DFT results

* Al₂Pd₄ZrLa (space group P-6m2, No. 187): r²SCAN wavelength (dip in reflectance) 660 nm, reflectance (dip in reflectance) 40 %